First-principles data

Si(100)-(2×1), with one H on each dimer atom, then modified (H replaced by I: 1.7 per nm²), recoil ejection of I from the surface, kick along the outward normal to the I atom, which has 1 I-Si bond to the surface and is outermost, 1.18 nm² cell at 0 K, one trajectory after a recoil of 4.348 eV; r2SCAN molecular dynamics; vertical rise Δz of I at 20.59 fs 0.51 Å; vertical rise Δz of I at 42.59 fs 1.00 Å; vertical rise Δz of I at 71.19 fs 1.53 Å; vertical rise Δz of I at 104.19 fs 2.01 Å; vertical rise Δz of I at 150.39 fs 2.52 Å